Simulation summary

We ran r2SCAN on LiMn2SbTe (P4mm) and found that its ΔEf is -0.53 eV per atom.
When PtIn (P213) is calculated with PBE, the magnetic moment is 0.00 Bohr magnetons per atom.
When KVTeO6 (P3) is calculated with r²SCAN+rVV10, the magnetic moment is 0.00 Bohr magnetons per atom.
When Cs4AsI (P21/m) is calculated with r2SCAN, the theoretical density is 3.92 g cm⁻³, the decomposition energy ΔEd (compound minus competing phases) is 18 meV per atom and the cohesive energy is 2.01 eV per atom.
We ran r2SCAN on CuNi2O4 (P2/m) and found that its magnetic moment is 0.00 Bohr magnetons per atom.
When LuOCl (P213) is calculated with r²SCAN+rVV10, the magnetic moment is 0.00 Bohr magnetons per atom.
When NbNi2Be2 (I4/mmm) is calculated with r2SCAN, the theoretical density is 6.99 g cm⁻³, the decomposition energy ΔEd (compound minus competing phases) is 157 meV per atom, the cohesive energy is 4.90 eV per atom and the D(EF) is 0.75 per eV per atom.
We ran r²SCAN+rVV10 on rhombohedral BiAlO3 (R3c) and found that its volume is 11.0 A^3/atom.
When SbAsCl5F3 (P-1) is calculated with r²SCAN+D4, the magnetic moment is 0.00 Bohr magnetons per atom.
We ran r²SCAN+rVV10 on V2OSe2 (I4/mmm) and found that its theoretical density is 5.06 g cm⁻³, its decomposition energy ΔEd (compound minus competing phases) is 80 meV per atom and its cohesive energy is 5.12 eV per atom.
We ran HSE06 on Li4O(O2) (R-3m) and found that its calculated minimum vertical gap between the valence and conduction bands is 5.26 eV.
We ran HSE06 on TbCu3S3 (R-3) and found that its ΔEf is -1.05 eV per atom.